Task: estimate the r2SCAN result for an In atom (bonded to 6 O at 2.12 to 2.53 Å) in a-In2O3 (defect-free, quenched sample 5) (remark: such values missed their lab check, which had only other elements; a learned potential made the glass).
Answer: ¹¹⁵In NMR quadrupolar coupling parameter C_Q -153 MHz and quadrupole asymmetry parameter η 0.74

Q: What does PBEsol give for a free-standing 1.2 nm thick (111) film of Ni (Fm-3m) (6 atomic layers, 300 K, current along [10-1], by projection on atomic spheres)?
A: The ballistic conductance projected onto layer 1 from the top, normalized to the total is 17.8 %, the ballistic conductance projected onto layer 2 from the top, normalized to the total is 16.6 % and the ballistic conductance projected onto layer 3 from the top, normalized to the total is 15.6 %.

Q: What does r²SCAN on HSE06 geometries give for the fluorine–lanthanum complex (F_O–La_Zr) in monoclinic ZrO2 (P2_1/c, monoclinic) (charge +1, spin 1/2, on the O site with 3 Zr at a mean 2.09 Å, about C1 symmetry, nucleus: Zr with 7 O at 2.03 to 2.47 Å, 2.06 Å from the atom with the most spin) (remark: a lower, rearranged state exists)?
A: The ⁹¹Zr quadrupole coupling constant CQ is 29.2 MHz and the net spin within the atom's Voronoi cell is -0.014 electrons.

Task: estimate the HSE06 result for the aluminum–germanium complex (Al_C–Ge_C) in C (Fd-3m, cubic) (in its lowest form at each charge) (remark: the pair may not be bound).
Answer: lowest eigenvalue of the elastic dipole tensor in charge state 0 (positive for lattice expansion) 33.7 eV, intermediate eigenvalue of the elastic dipole tensor in charge state 0 (positive for lattice expansion) 67.6 eV and largest principal value of the elastic dipole tensor in charge state 0 (positive for lattice expansion) 67.6 eV

Task: estimate the rev-vdW-DF2 result for the reaction Ir(EtCp)(cod)* + O* → Ir(cod)* + cyclo[C(CH2CH3)(O)CHCHCHCH]* on Ir(100) (cod: 1,5-cyclooctadiene) (remark: this method missed its lab check; the path may rise further; only an estimate, as no saddle converged).
Answer: activation barrier from reactants adsorbed at infinite separation 0.42 eV

Task: estimate the RPBE//r²SCAN+rVV10 result for the reaction 1/2 O2(g) → O(surface) on Ge(110), with one H on each top Ge atom, after adsorbing 26.5 O per nm² (1.36 nm² cell) (remark: r2SCAN+rVV10 missed its lab check on metals; a rebuilt layer, which a real surface needn't reach).
Answer: average reaction energy from zero to this coverage -2.15 eV and mean ΔE_rxn from 17.7 nm⁻² up to this coverage -2.03 eV

Q: What does optB88-vdW//rev-vdW-DF2 give for the reaction Al(CH3CH(CH2)CH3)I2* → Al(CH3CH(CH2)CH3)I* + I* on Al/Cu-terminated η2-CuAl(001) (axes b < c < a) (remark: the same calculation in rev-vdW-DF2 missed its lab check; no saddle was found on the path)?
A: The top of the proposed energy profile, referenced to the adsorbed reactant is 0.37 eV and the apparent activation energy along the proposed path, relative to the reactant in the gas phase is -2.23 eV.

Q: What does r2SCAN give for F on O's site next to Y on Hf's site in HfO2 (Pca21) (in its lowest form at each charge) (remark: not checked against measurements)?
A: The lowest of the three principal elastic dipole components, charge -2, Fermi level pinned to the VBM (positive = lattice dilation) is 8.2 eV, the middle of the three eigenvalues of the elastic dipole P, charge state q = -2, Fermi level pinned at the VBM, P > 0 for expansion is 12.9 eV and the largest principal value of the elastic dipole tensor in charge state -2 with the Fermi level at the VBM (positive for lattice expansion) is 26.7 eV.

Task: estimate the harmonic transition-state theory on RPBE//rev-vdW-DF2 result for the elementary step MoF6* → MoF5* + F* on CO-covered Mo(110) with 10.7 preadsorbed CO per nm² (1.12 nm² cell) (remark: may be too fast, as any rise to the separated fragments isn't counted; the reactant is unbound in this method, so this means little).
Answer: log10 of the rate constant of the forward reaction in s⁻¹ at 200 °C 8.6, log10 of the rate constant of the forward reaction in s⁻¹ at 300 °C 9.2 and log10 of the rate constant of the forward reaction in s⁻¹ at 400 °C 9.6

Q: What does PBEsol give for the band of the symmetric N-H stretch of weakly hydrogen-bonded NH2 bonded to Hf and Si (one mode per cell) at the reacting site after the step N-H* + HfCl4 → N-HfCl3* + HCl on (101) facet of SiO2 (α-cristobalite) terminated by NH2 at an areal density of 4.9 nm⁻² (1.6 nm² cell) (remark: such values missed their lab check in r2SCAN+rVV10; one of several forms of this termination; the product may have lower forms)?
A: The ν̃_harm is 3259 cm-1.

Q: What does r²SCAN+rVV10//rev-vdW-DF2 give for SiH3Cl* on CsCl-structured RuSi(110), Ru/Si-terminated, precovered with 13.4 O nm⁻² (0.97 nm² cell) (remark: the same calculation in rev-vdW-DF2 missed its lab check on clean surfaces; the surface itself rearranges; the layer rearranges into a lower form than its reference; it may split as it lands; the layer has a lower arrangement that the search missed; may include a further rebuilding of the surface)?
A: The adsorption energy, with more negative values meaning stronger binding is -0.38 eV.

Task: estimate the ωB97M-V//r²SCAN+rVV10 result for the ligand transfer F* + SnCl4 → Cl* + SnFCl3, which hands Cl to a top Sc atom (originally bonded to 5 F) on ScF3(100), fivefold site (1.62 nm² cell) (remark: r2SCAN+rVV10 missed its lab check on barriers; no saddle was found).
Answer: activation barrier relative to the adsorbed state 1.99 eV and overall activation barrier including product desorption (maximum energy increase from any state to a subsequent one) 1.99 eV

Task: estimate the r²SCAN on r²SCAN+rVV10 geometries result for the reaction Si-O + CH3OH → Si-OCH3 + H-O of one molecule with one Si-O bond in amorphous Si2N2O (mean over 3 typical bonds) (remark: barely checked against measurements; a learned potential made the glass; probably about 0.2 eV too low, to judge by coupled cluster on molecules; at some sites the attacked bond doesn't fully break; at some sites a higher saddle may lie on the way; at some sites it includes the molecule's move from another atom, where it may react more easily).
Answer: barrier to reaction from the molecule's energetically most favourable state beside the bond 2.27 eV

Q: What does DD-PBE0 on HSE06 geometries give for the aluminum–hydrogen complex (Al_Y–H_i) in cubic Y2O3 (Ia-3, cubic) (charge 0, spin 1/2, on the Y site with 6 O at a mean 2.28 Å, about C1 symmetry) (remark: this charge is never the stable one)?
A: The total net spin on aluminum atoms is 0.00 electrons, the total net spin on hydrogen atoms is 0.55 electrons, the total net spin on oxygen atoms is 0.43 electrons and the total net spin on yttrium atoms is 0.02 electrons.

Task: estimate the PBEsol result for Mg diffusion along the Σ7 (321)[-111] symmetric tilt grain boundary in fcc Al (remark: the same calculation in r2SCAN missed its lab check).
Answer: solute segregation energy from the preferred site in bulk aluminum (negative for binding) -0.32 eV

Task: estimate the r2SCAN result for zirconium interstitial in amorphous TiB2 (relaxed from the largest voids, mean over sites) (remark: not checked against measurements; a learned potential made the glass; the glass settled further at some sites; an estimate, as the glass settled further at some sites).
Answer: solution energy relative to bulk Zr -1.38 eV